Calculated properties

At the r2SCAN level, Mg2Ir5ZnB2 [P4/mbm] shows an electric field gradient asymmetry η at the boron nucleus of 0.24.

According to r²SCAN+rVV10, C10H8Cl2HgN2S2 [C2/c] has an electric field gradient asymmetry η at the nitrogen nucleus of 0.18, a Hg-site Vzz of -32.0 ×10²¹ V/m² and an electric field gradient asymmetry η at the mercury nucleus of 0.19.